According to LAK on r2SCAN geometries, an In atom (bonded to 6 O; 3.36 Å from the defect) at an O vacancy holding two H (charge +2; as one H on metal and a hydroxyl; the missing O was bonded to 1 In and 2 Ga; nearest metals Ga at 1.9 Å, Ga at 2.2 Å, In at 2.8 Å, In at 3.4 Å and In at 3.5 Å) in amorphous oxide with a metal composition of In:Ga:Zn = 3:1:1 (remark: such values missed their lab check, which had only other elements; a learned potential made the glass) has a quadrupole coupling C_Q of ¹¹⁵In of 153 MHz.